According to DFT-r2SCAN, a Zn atom (bonded to 4 O; 3.33 Å from the defect) at an O vacancy holding one H (charge -1; as H on metal; the missing O was bonded to 1 Ga and 2 Zn; nearest metals Ga at 1.7 Å, Zn at 1.9 Å, Zn at 2.1 Å, Ga at 3.2 Å and Ga at 3.6 Å) in am-InGaZnO4 (remark: such values missed their lab check; a learned potential made the glass; it may ionize in a larger cell; metals trap two of the electrons, and in HSE06 such forms are almost never as stable as charge +1) has a C_Q (e²qQ/h) of ⁶⁷Zn of 31.2 MHz and an electric-field-gradient (EFG) asymmetry η of 0.30.